Within r²SCAN, intermetallic Ba2SrCu2 (P4/mbm) is found to have a stiffness coefficient c11 of 26.5 GPa, a stiffness coefficient c12 of 14.0 GPa, a stiffness coefficient c13 of 14.4 GPa, a stiffness coefficient c33 of 33.9 GPa, a stiffness coefficient c44 of 12.5 GPa and a stiffness coefficient c66 of 10.9 GPa.
half-Heusler TaFeSb (F-43m) was studied in r²SCAN, where its stiffness coefficient c11 equals 359 GPa, its stiffness coefficient c12 equals 105 GPa and its stiffness coefficient c44 equals 83.4 GPa.
Within r²SCAN, Y5S7 (yttrium sulfide) (C2/m) is found to have a stiffness coefficient c44 of 25.9 GPa, a stiffness coefficient c55 of 41.0 GPa, a stiffness coefficient c66 of 57.1 GPa, a stiffness coefficient c15 of -6.2 GPa, a stiffness coefficient c25 of -1.8 GPa and a stiffness coefficient c35 of 0.9 GPa.
LiInI4 (P21/c) was studied in r²SCAN+rVV10, where its stiffness coefficient c46 equals -0.6 GPa.
NiCrO(PO4) (C2/c) was studied in r²SCAN+U, where its stiffness coefficient c11 equals 349 GPa, its stiffness coefficient c12 equals 132 GPa, its stiffness coefficient c13 equals 120 GPa, its stiffness coefficient c22 equals 309 GPa, its stiffness coefficient c23 equals 110 GPa and its stiffness coefficient c33 equals 241 GPa.
Within r²SCAN+rVV10, Rb2SnTe5 (I4/mcm) is found to have a stiffness coefficient c11 of 30.4 GPa, a stiffness coefficient c12 of 13.1 GPa, a stiffness coefficient c13 of 10.9 GPa, a stiffness coefficient c33 of 54.7 GPa, a stiffness coefficient c44 of 11.7 GPa and a stiffness coefficient c66 of 11.5 GPa.
Within r²SCAN, intermetallic MnNiRh4Ga2 (P4/mmm) is found to have a stiffness coefficient c11 of 361 GPa, a stiffness coefficient c12 of 113 GPa, a stiffness coefficient c13 of 160 GPa, a stiffness coefficient c33 of 308 GPa, a stiffness coefficient c44 of 123 GPa and a stiffness coefficient c66 of 74.4 GPa.
InGa2N3 (Cmc21) was studied in r²SCAN, where its stiffness coefficient c11 equals 309 GPa, its stiffness coefficient c12 equals 127 GPa, its stiffness coefficient c13 equals 98.0 GPa, its stiffness coefficient c22 equals 308 GPa, its stiffness coefficient c23 equals 97.7 GPa and its stiffness coefficient c33 equals 324 GPa.
W2O2(PO4)(P2O7) (P-1) was studied in r²SCAN+U, where its stiffness coefficient c45 equals -0.1 GPa, its stiffness coefficient c46 equals 2.1 GPa and its stiffness coefficient c56 equals 0.1 GPa.
Ca2Zn6Ge3 (calcium zinc germanide) (P-62m) was studied in r²SCAN, where its stiffness coefficient c11 equals 143 GPa, its stiffness coefficient c12 equals 51.2 GPa, its stiffness coefficient c13 equals 21.5 GPa, its stiffness coefficient c33 equals 142 GPa and its stiffness coefficient c44 equals 33.7 GPa.
intermetallic Sr5Ag2Au (I4/mcm) was studied in r²SCAN, where its stiffness coefficient c11 equals 44.0 GPa, its stiffness coefficient c12 equals 18.1 GPa, its stiffness coefficient c13 equals 21.0 GPa, its stiffness coefficient c33 equals 34.6 GPa, its stiffness coefficient c44 equals 10.2 GPa and its stiffness coefficient c66 equals 12.3 GPa.
intermetallic BaIrCuAl5 (Imm2) was studied in r²SCAN, where its stiffness coefficient c44 equals 48.6 GPa, its stiffness coefficient c55 equals 52.4 GPa and its stiffness coefficient c66 equals 74.6 GPa.
Within r²SCAN, Ir2Ga5 (C2/c) is found to have a stiffness coefficient c46 of 17.5 GPa.
Within r²SCAN, Zr8Co2C (C2/m) is found to have a stiffness coefficient c44 of 50.3 GPa, a stiffness coefficient c55 of 51.1 GPa, a stiffness coefficient c66 of 49.9 GPa, a stiffness coefficient c15 of -6.3 GPa, a stiffness coefficient c25 of -14.8 GPa and a stiffness coefficient c35 of 6.1 GPa.
intermetallic Co5Pt (Cmmm) was studied in r²SCAN, where its stiffness coefficient c44 equals 146 GPa, its stiffness coefficient c55 equals 148 GPa and its stiffness coefficient c66 equals 150 GPa.
Ag2HgGeTe2S2 (C2) was studied in r²SCAN+rVV10, where its stiffness coefficient c44 equals 18.8 GPa, its stiffness coefficient c55 equals 12.2 GPa, its stiffness coefficient c66 equals 19.3 GPa, its stiffness coefficient c15 equals -5.1 GPa, its stiffness coefficient c25 equals 0.7 GPa and its stiffness coefficient c35 equals 5.6 GPa.